DFT results

Sr4Rh2Au2CN in I4/mmm by HSE06 hybrid DFT -> second-order elastic constant C33 274.4 GPa, second-order elastic constant C44 20.66 GPa, Poisson's ratio νH in the Hill approximation 0.281, isotropic aggregate VP 3.984 km/s, shear sound speed (polycrystalline) 2.198 km/s, Debye temperature derived from elastic moduli 258.3 K
GeRu2 in P-62m, hexagonal by r2SCAN meta-GGA -> second-order elastic constant C33 352.9 GPa, second-order elastic constant C44 121.6 GPa, Poisson's ratio νH in the Hill approximation 0.341, isotropic aggregate VP 5.781 km/s, shear sound speed (polycrystalline) 2.838 km/s, Debye temperature derived from elastic moduli 391.3 K
SrLiP in P63/mmc by r2SCAN meta-GGA -> second-order elastic constant C33 77.45 GPa, second-order elastic constant C44 39.87 GPa, Poisson's ratio νH in the Hill approximation 0.175, isotropic aggregate VP 5.683 km/s, shear sound speed (polycrystalline) 3.568 km/s, Debye temperature derived from elastic moduli 415.5 K
Cu3NbV2 in P4/mmm, tetragonal, on the lattice of V2NbIr3 by DFT (PBEsol) -> second-order elastic constant C33 173.7 GPa, second-order elastic constant C44 93.74 GPa, Poisson's ratio νH in the Hill approximation 0.339, isotropic aggregate VP 4.931 km/s, shear sound speed (polycrystalline) 2.436 km/s, Debye temperature derived from elastic moduli 336.7 K
Co5MoRuTa in P4/mmm, tetragonal by DFT (PBEsol) -> second-order elastic constant C33 440.1 GPa, second-order elastic constant C44 200.1 GPa, Poisson's ratio νH in the Hill approximation 0.266, isotropic aggregate VP 6.507 km/s, shear sound speed (polycrystalline) 3.677 km/s, Debye temperature derived from elastic moduli 534.3 K
Cu5Ru3Ta8 in P4mm, tetragonal by DFT (PBEsol) -> second-order elastic constant C33 292.0 GPa, second-order elastic constant C44 107.7 GPa, Poisson's ratio νH in the Hill approximation 0.341, isotropic aggregate VP 4.825 km/s, shear sound speed (polycrystalline) 2.370 km/s, Debye temperature derived from elastic moduli 321.0 K
AuBa2IO2 in R-3m, rhombohedral by DFT-LDA -> second-order elastic constant C33 72.14 GPa, second-order elastic constant C44 14.57 GPa, Poisson's ratio νH in the Hill approximation 0.367, isotropic aggregate VP 3.321 km/s, shear sound speed (polycrystalline) 1.523 km/s, Debye temperature derived from elastic moduli 170.2 K
BaFSe2Y in P4/mmm, tetragonal by HSE06 hybrid DFT -> second-order elastic constant C33 153.1 GPa, second-order elastic constant C44 20.01 GPa, Poisson's ratio νH in the Hill approximation 0.262, isotropic aggregate VP 4.562 km/s, shear sound speed (polycrystalline) 2.591 km/s, Debye temperature derived from elastic moduli 285.7 K
KSScSe in R3m, rhombohedral by HSE06 hybrid DFT -> second-order elastic constant C33 86.50 GPa, second-order elastic constant C44 29.07 GPa, Poisson's ratio νH in the Hill approximation 0.236, isotropic aggregate VP 5.202 km/s, shear sound speed (polycrystalline) 3.058 km/s, Debye temperature derived from elastic moduli 347.1 K
AlTa2V3 in P4/mmm, tetragonal by r2SCAN meta-GGA -> second-order elastic constant C33 277.1 GPa, second-order elastic constant C44 51.33 GPa, Poisson's ratio νH in the Hill approximation 0.349, isotropic aggregate VP 5.094 km/s, shear sound speed (polycrystalline) 2.454 km/s, Debye temperature derived from elastic moduli 331.3 K
AgNb4 in I4/m, tetragonal, on the lattice of Mo4Ag by DFT (PBEsol) -> second-order elastic constant C33 347.1 GPa, second-order elastic constant C44 84.64 GPa, Poisson's ratio νH in the Hill approximation 0.369, isotropic aggregate VP 5.944 km/s, shear sound speed (polycrystalline) 2.712 km/s, Debye temperature derived from elastic moduli 363.9 K
Hf3C2N in P-3m1 by r2SCAN meta-GGA -> second-order elastic constant C33 514.1 GPa, second-order elastic constant C44 202.4 GPa, Poisson's ratio νH in the Hill approximation 0.187, isotropic aggregate VP 6.358 km/s, shear sound speed (polycrystalline) 3.943 km/s, Debye temperature derived from elastic moduli 561.9 K